{"compound": "TlTbTe2", "space_group": "No. 166", "method": "PBEsol, with HSE06's band energies", "electron mobility along the c axis of a tetragonal, trigonal or hexagonal crystal [cm2/V·s]": 33}
{"compound": "SnSe2", "space_group": "No. 166", "system": "carriers: electrons", "method": "PBEsol, with HSE06's band energies", "remark": "not converged", "electron mobility along the c axis of a tetragonal, trigonal or hexagonal crystal [cm2/V·s]": 110}